Calculated properties

Crystal, Symmetry, Case, Functional, Remark, Result
ZrReS4, -, "neutral S vacancy (site 2 of 3) in a sheet, 36-atom cell, from the pure elements", DFT-HSE06, doubtful: it includes the strain energy of another functional's geometry, formation energy 2.56 eV
Zr3Hf4C7, #166, "neutral Zr monovacancy (site 1 of 2), 42-atom supercell", TM, -, average DOS within approximately ±0.4 eV of the Fermi level 0.278 states/eV per atom
BiIr4Sb3Se4, #146, -, HSEsol, doubtful: it includes the strain energy of another functional's geometry, ΔE_mix vs. P213 IrBiSe and P213 IrSbSe 4.642 meV atom⁻¹
Au9Ag2Sn, P4/mmm, "neutral Ag-on-Au antisite (site 3 of 4), 24-atom cell", vdW-DF3-opt2, -, average DOS within approximately ±0.4 eV of the Fermi level 0.337 states/eV per atom
Nb10Ge7, P-31m, "(10-11) surface, 8.4 Å film", DFT-PBEsol, -, work function φ 3.93 eV
Sc7CBr12, R3, "Se substituting for Br (site 3 of 4), 1 in 24", DFT-r2SCAN, -, unit-cell edge length a 13.73 Å; c-axis lattice parameter 9.275 Å; mean distance between the dopant and its 3 nearest neighbours 2.656 Å; ΔV/V (per-atom volumes) -0.390 %
Hf3TiS3Se5, Pm, "sheet, 1 layer", vdW-DF-cx, -, computed band gap 0.31 eV
MnY2Se4, #141, -, DFT-r2SCAN, -, maximum spin magnetic moment on a single atom 4.499 μB
TaHfCN (11-20), #166, slab thickness = 4.8 Å, DFT-PBEsol, doubtful, average DOS within approximately ±0.2 eV of the Fermi level 0.541 states/eV per atom
InPd2La2, #127, -, DFT-PBEsol, doubtful, average DOS within approximately ±0.2 eV of the Fermi level 0.580 states/eV per atom
SnAl3IrY3Ge, #143, "neutral Y monovacancy, 27-atom cell, μi = μi(pure element)", DFT-HSE06, doubtful: it includes the strain energy of another functional's geometry, formation energy 3.23 eV
YSi, #11, -, DFT-r2SCAN, -, Debye temperature ΘD from the average sound velocity 467.1 K